First-principles data

Formula  Case  Theory  Remark  log10(net TOF / s⁻¹) at 150 °C, without competing reactions  log10(net TOF / s⁻¹) at 250 °C, without competing reactions  log10(net TOF / s⁻¹) at 350 °C, without competing reactions  log10(net TOF / s⁻¹) at 450 °C, without competing reactions
methylated amorphous SiO2 (a model of SiOCH), with 2.8 Si-CH3 and 1.4 OH per nm²  reaction OH* + APTES → C9H22NO3Si* + H2O (APTES = (3-aminopropyl)triethoxysilane), 1.45 nm² cell, gas at 10 Pa  transition-state theory on r²SCAN+rVV10  this method missed its lab check on sticking probabilities; one patch of a glass that a learned potential made; the slab may have a lower form; with estimated vibrations  -8.9  -8.3  -7.9  -7.6